Simulation summary

formula; system; functional; remark; IR intensity per cell summed over both in-plane directions [km/mol]
amorphous SiO2 with 4.1 OH/nm²; "band of the antisymmetric C-H stretch of CH3 bonded to C (2 modes per cell) at the reacting site before the step O-H* + O-Ru(EtCp)* → (O)2Ru* + EtCpH (earlier: Ru(EtCp)(dmpd) binds at O-H and loses dmpd as Hdmpd; dmpd = 2,4-dimethylpentadienyl), 1.5 nm² cell"; PBEsol; "not checked against measurements; one small patch, and a learned potential made the glass; rough, from few k-points"; 58